Calculated properties

Ni3W4 (P6/mmm); DFT (LDA); calculated VBM–CBM gap 0.00 eV
Al2GeSe (I-42d), -1.6% biaxial strain in the (001) plane; DFT-PBEsol; atomic volume 23.4 Å3/atom
In2NiIr2Nb3Mg (Amm2); mBEEF (remark: doubtful: it includes the strain energy of another functional's geometry); E_form -0.28 eV/atom
scandium niobate (ScNbO4) (Cmmm), -0.8% uniaxial strain along [100]; DFT-PBEsol; mh* (harmonic average over directions) 2.028 m_0; E_strained − E_unstrained 1.123 meV per atom; axial stress under uniaxial loading (tensile positive) -3.467 GPa
Zn6Cu4PdNi (I4/mmm); DFT-PBEsol; atomic volume 12.4 Å3/atom
PtSnS2Te2 (Imm2), +1% uniaxial strain along [010]; DFT-r2SCAN; calculated VBM–CBM gap 0.00 eV
TaMoCo5Pt (Amm2); DFT-r2SCAN (remark: doubtful); atomic volume 12.4 Å3/atom
TaSrH7 (P21/m), at 6 GPa; vdW-DF-C09; calculated minimum direct band gap 1.263 eV